Simulation summary

Task: estimate the TASK result for the Si vacancy (V_Si) near the SiO2/4H-SiC(1-100) interface (depth 1.0 Å on the 4H-SiC side of interface 1, 3C+1O coordination) (remark: one site in one model; one charge is only metastable; includes a wider rearrangement of the stack; its rebonding leaves an atom further out short of a bond; not converged with the cell's size; the same calculation in HSE06 missed its lab check).
Answer: ε(-2/-3) − E_VBM, 4H-SiC 3.49 eV and ε(-3/-4) − E_VBM, 4H-SiC 3.19 eV